Simulation summary

monoclinic ZrO2 (P21/c), Cl on O's site next to interstitial F, charge +1, spin 1/2, on the O site with 3 Zr at a mean 2.09 Å, about C1 symmetry, nucleus: Zr with 7 O at 2.04 to 2.36 Å and 1 Cl at 2.92 Å, 2.18 Å from the atom with the most spin by hybrid DFT (HSE06) (remark: this charge is never the stable one; the isotropic part lacks core polarization) -> ⁹¹Zr anisotropic hyperfine coupling constant b (A∥ = a + 2b) 0.48 MHz
HZO (HfZrO4) (Pc, #7), complex formed by hafnium-site gallium and zirconium-site yttrium, polar orthorhombic phase, Hf and Zr in alternate (001) planes, charge -1, spin 1/2, about C1 symmetry, nucleus: Zr with 7 O at 2.00 to 2.30 Å, 3.15 Å from the atom with the most spin by r2SCAN on HSE06 geometries (remark: this charge is never the stable one; the isotropic part lacks core polarization; in a test radical the isotropic part was over 25% off the all-electron value) -> ⁹¹Zr anisotropic hyperfine coupling constant b (A∥ = a + 2b) -0.16 MHz